Simulation summary

* TlBrF2 (C2/m): r²SCAN+rVV10 avg. Bader vol. (Tl) 17.1 Å^3, avg. Bader vol. (Br) 34.0 Å^3, avg. Bader vol. (F) 16.3 Å^3
* SrAg (Pnma): r²SCAN avg. Bader vol. (Sr) 23.5 Å^3, avg. Bader vol. (Ag) 39.7 Å^3
* Y₃Ni₆Ga₂ (Im-3m): r²SCAN avg. Bader vol. (Y) 16.5 Å^3, avg. Bader vol. (Ni) 14.5 Å^3, avg. Bader vol. (Ga) 17.6 Å^3
* Ce₄Pu₃O₁₂ (P-1): r²SCAN+U avg. Bader vol. (Ce) 17.3 Å^3, avg. Bader vol. (Pu) 17.3 Å^3, avg. Bader vol. (O) 14.5 Å^3
* MgGa₁₂Al₆ (R-3m): r²SCAN avg. Bader vol. (Mg) 9.3 Å^3, avg. Bader vol. (Ga) 22.0 Å^3, avg. Bader vol. (Al) 12.5 Å^3
* NpO₂Cl₂ (Pnma): r²SCAN+U avg. Bader vol. (Np) 15.4 Å^3, avg. Bader vol. (O) 16.5 Å^3, avg. Bader vol. (Cl) 29.1 Å^3
* ZrTi2H4 (Fd-3m): r²SCAN avg. Bader vol. (Zr) 17.7 Å^3, avg. Bader vol. (Ti) 11.2 Å^3, avg. Bader vol. (H) 6.8 Å^3
* Mo2CuGa5 (P-4m2): r²SCAN avg. Bader vol. (Mo) 16.4 Å^3, avg. Bader vol. (Cu) 12.7 Å^3, avg. Bader vol. (Ga) 14.1 Å^3